Within r2SCAN, HfFeAs in P-62m (remark: not the ground state; doubtful) is found to have a ΔEf of -0.66 eV/atom.